DFT results

At the hybrid DFT (HSE06) level, the Sb_As defect (site 1 of 3) in AgGe2As3 [Cc] (on 1 of 18 sublattice sites) shows a calculated energy of the lowest unoccupied state relative to the highest occupied state of 0.068 eV.
At the r2SCAN+D4 level, the Zn_Ag defect in trigonal silver fulminate (AgNCO) (on 1 of 6 sublattice sites) (remark: doubtful: it includes the strain energy of another functional's geometry) shows a substitutional energy of 0.53 eV.
Experiment gives undoped BeS (F-43m) a band gap of 5.5 eV. According to hybrid DFT (HSE06), the C_Be defect in zincblende beryllium sulphide (on 1 of 27 sublattice sites) has a calculated maximum gap around the Fermi energy of 1.781 eV and a calculated energy of the lowest unoccupied state relative to the highest occupied state of 1.781 eV.
At the LAK level, Al2PSb [R-3m] shows a mean density of states in a window of roughly ±0.4 eV centred on EF of 0.311 states/eV per atom.
According to MACE-MPA-0+D3(BJ) (machine-learned potential), a neutral Sb interstitial in Cs2SbSnH [P-1] (30-atom cell, from the pure elements) has a formation enthalpy of 0.67 eV.
At the EV93 level, the V_I^0 defect (site 3 of 4) in ZrI4 (zirconium(IV) iodide) [C2/c] (simulation box of 40 atoms) shows a cell spin magnetic moment of 1.002 μ_B and a maximum atom-resolved spin moment of 0.348 μ_B.
At the DFT (PBEsol) level, Nb6Mn5Ru [Immm] shows a minimum optical phonon frequency ω_min at the Γ point (imaginary modes negative) of 129.2 cm^-1.
According to DFT (r2SCAN), the (110) surface of Rh2Pt3 [I4/mmm] (3.9 Å film) has a work function Φ of 5.67 eV.
According to DFT (r2SCAN), ZnWN2(11-20) surface [P6_3/mmc] (4.3 Å slab) has an ionisation energy of 4.30 eV.
At the PET-OMat-S (machine-learned potential) level, Sc8C2Bi3Pb [Amm2] shows a cell volume per atom of 22.1 Å3/atom.
At the DFT (r2SCAN) level, the Rh_Co defect (site 1 of 2) in Co2NiCuAl4 [Pmm2] (on 1 of 8 sublattice sites) shows a substitutional energy of -1.20 eV.
According to r2SCAN+SOC, Y2GaTe(001) surface [Cmcm] (4.1 Å slab) has a mean density of states in a window of roughly ±0.2 eV centred on EF of 0.610 states/eV per atom.
Measurements on CoFe (phase not stated) find a band gap of 0 eV (metallic, no gap). According to LDA (VWN), CoFe [Pm-3m] has a calculated energy gap of 0.00 eV.
At the hybrid DFT (HSE06) level, the (110) surface of CsPSSe2 [Immm] (11.4 Å film) shows an electron affinity χ of 2.94 eV.
At the DFT (r2SCAN) level, NaCu3ZrTeSeS2 [Cm] (remark: doubtful: the cell and its end members may not have kept one structure) shows a ΔE_mix vs. Cmm2 NaCu3ZrSe2S2 and Cmm2 NaCu3ZrTe2S2 of -7.577 meV atom⁻¹.
At the PET-OMAD-S (machine-learned potential) level, YCu4Zn2(100) surface [I4/mmm] (12.7 Å slab) shows a surface energy of 1.60 J/m^2.